Compound; Symmetry; Case; Method; Remark; Result
the reaction Rh(CH2CHCH2)3* + O* → Rh(CH2CHCH2)2(CH2CHCH)* + OH* on Rh(100); -; -; RPBE//rev-vdW-DF2; "this method puts whole depositions too far uphill; a bond is so stretched that an adsorbate may be little more than its pieces"; reaction energy (each species adsorbed separately) -0.50 eV
amorphous InGaZnO₄ with 6.9 OH/nm²; -; "band of the C-C stretch of CH3 bonded to C (mixed with the rock of CH3 bonded to C; the 2nd highest in wavenumber of 3 such; one mode per cell) at the reacting site before the step O-H* + O-SiH2(NHtBu)* → (O)2SiH2* + tBuNH2 (earlier: SiH2(NHtBu)2 binds at O-H and loses NHtBu as tBuNH2), 1.2 nm² cell"; PBEsol; "not checked against measurements; one small patch, and a learned potential made the glass"; infrared intensity (per cell, field normal to the surface) 2.4 km/mol
(0001)-oriented β-Si₃N₄ with 6.0 NH₂ and 6.0 NH surface species per nm²; -; "band of the rock of NH2 bonded to Si (the higher in wavenumber of 2 such; 3 modes per cell) at the reacting site after the step N-H* + HfI4 → N-HfI3* + HI, 1.5 nm² cell"; PBEsol; "such values missed their lab check in r2SCAN+rVV10; the product may have lower forms"; harmonic wavenumber (intensity-weighted mean) 863 cm-1
short-circuited Au/PbZr₀.₅Ti₀.₅O₃/Au heterostructure (tetragonal P4mm film, all layers (001)-oriented); -; 16 cation planes thick, ending in (Zr,Ti)O2 below and PbO above, ordered alloy, fcc Au strained to fit the film, abrupt single-domain model, polarized away from the top interface, planes counted from the interface that the polarization points away from; r2SCAN+rVV10; not checked against measurements; "mean cation Bader charge in cation plane 1 1.41 e; mean cation Bader charge in cation plane 2 2.46 e; mean cation Bader charge in cation plane 3 1.41 e; mean cation Bader charge in cation plane 4 2.47 e; mean cation Bader charge in cation plane 5 1.41 e; mean cation Bader charge in cation plane 6 2.47 e"
4H-SiC; No. 186; phosphorus substitutional on silicon adjacent to a gallium substitutional on silicon (P_Si–Ga_Si), 4H polytype, charge 0, Cs symmetry, atom: the defect's P, with 4 C as neighbours; r2SCAN; -; "on-site force constant (stiffest axis, with all other atoms held) 32.9 eV/Å²; on-site force constant (middle axis, with all other atoms held) 30.1 eV/Å²; on-site force constant (softest axis, with all other atoms held) 29.6 eV/Å²"
Ir(hfac)(CO)₂* → Ir(CF₃C(O)CC(CF₃)O)(CO)₂* + H* step on an iridium(111) surface precovered with 7.4 silicon atoms per nm²; -; 1.61 nm² cell, hfac: hexafluoroacetylacetonate; r2SCAN+rVV10//rev-vdW-DF2; "the same calculation in rev-vdW-DF2 missed its lab check on clean surfaces' barriers; the surface itself rearranges"; "activation barrier from the adsorbed reactant 2.12 eV; energy of the transition state relative to the gas-phase reactant -2.26 eV; energy of the transition state less that on the clean surface, both relative to the gas 0.31 eV"
amorphous SiBCN with 8% H (modelled as Si28B24N54C8H10); -; reaction Si-C + CH3OH → Si-OCH3 + H-C of one molecule with one Si-C bond, at one 1.9 Å bond picked as typical, with the attacked Si bonded to 2 N and 2 C, and the leaving C to 2 B and 2 Si at angles of 95°, 115° and 130° to the bond; r2SCAN on r2SCAN+rVV10 geometries; "barely checked against measurements; the glass is a bond-switching model; other bonds change too; this glass's gap and easiest reactions may be those of defects; probably about 0.2 eV too low, to judge by coupled cluster on molecules; the attacked bond doesn't fully break"; transition-state energy (relative to the free gas and the empty glass) 3.73 eV
amorphous Zr2Al2O7; -; one H2 molecule, at one cell's lowest site, centred 2.26 Å from the nearest atom of the undisturbed glass, closest contact H to O 2.01 Å; PBE0-D3(BJ) on r2SCAN+rVV10 geometries; "not checked against measurements; a learned potential made the glass; for the intact gas, which may also react with the glass"; solution energy (from the free gas, negative if bound) 0.05 eV